DFT results

Formula & System & Method & E$_{ZPE}$ [eV] & Lowest normal-mode frequency (harmonic) [cm⁻¹] & Highest normal-mode frequency (harmonic) [cm⁻¹] \\
\hline
gaseous CF3NO & name: trifluoronitrosomethane & ωB97X-D3(BJ) & 0.583 & 80 & 1774 \\
gaseous Ge(SH)3 & name: tris(sulfanyl)germanium & ωB97X-D3(BJ) & 0.788 & 104 & 2747 \\